Computed values

| formula | system | theory | remark | E_seg of Ce from mid-film, negative = favorable [eV per Ce] |
|---|---|---|---|---|
| vacuum-separated Hf0.5Zr0.5O2 (101) slab containing 6 cation planes and constructed from the tetragonal structure (space group P42/nmc) | indexed on a 3.6 × 3.6 × 5.2 Å cell, Hf and Zr in alternate planes, bare, doped with 1 Ce for Hf per 45 Å² cell, dopants in the second cation layer | one-shot HSE06 on r2SCAN+rVV10 orbitals and geometries | the same calculation in r2SCAN+rVV10 missed its lab check | 0.008 |
| a free-standing (101) film of 6 cation layers cut from tetragonal (P42/nmc) ZrO2 | indexed on a 3.6 × 3.6 × 5.2 Å cell, bare, doped with 1 Ce for Zr per 45 Å² cell, dopants in the outermost cation layer | PBEsol on r2SCAN+rVV10 geometries | the same calculation in r2SCAN+rVV10 missed its lab check | -0.941 |